Calculated properties

## diamond cubic Si (Fd-3m), interstitial Ta, charge -1
r²SCAN results
remark: such values missed their lab check; one k-point can split like atoms by about 0.3 eV; the frozen core may make Si's shifts 10 to 20% too large
Si 2p initial-state CLS (binding-energy scale, perfect-crystal reference) of one atom at a distance of 2.4 Å from the defect centre: 0.10 eV
mean initial-state Si 2p binding energy shift of 3 atoms at 2.5 Å from the defect centre, relative to the pristine crystal: 0.10 eV
mean initial-state Si 2p binding energy shift of 6 atoms at 2.8 Å from the defect centre, relative to the pristine crystal: -0.21 eV
mean initial-state Si 2p binding energy shift of 9 atoms at 4.5 Å from the defect centre, relative to the pristine crystal: -0.23 eV
mean initial-state Si 2p binding energy shift of 3 atoms at 4.7 Å from the defect centre, relative to the pristine crystal: -0.25 eV